{"formula": "amorphous In-Ga-Zn oxide (In:Ga:Zn = 3:1:1)", "case": "In atom (bonded to 6 O; 3.67 Å from the defect) at interstitial H (charge +1; as a hydroxyl; nearest metals In at 2.6 Å, In at 2.6 Å, In at 2.6 Å, Ga at 2.7 Å and In at 2.8 Å)", "xc": "r²SCAN", "remark": "not checked against measurements; a learned potential made the glass; includes a lasting rearrangement of the glass; without the cell's charged background, about 0.2 eV higher per unit of positive charge; with the core hole its sign may differ", "initial-state ΔBE(In 1s) vs. the In mean in the defect-free film [eV]": -0.04, "initial-state contribution to the In 1s binding energy shift, referenced to the same atom with no defect present [eV]": -0.09}